First-principles data

monoclinic Pd$_{2}$SeS$_{3}$ [#7] by r²SCAN+rVV10 → V/N 19.8 Å^3/atom
tetragonal Nb$_{5}$Ta$_{4}$Ti [#123] by PET-OMat-S (machine-learned potential) → V/N 18.1 Å^3/atom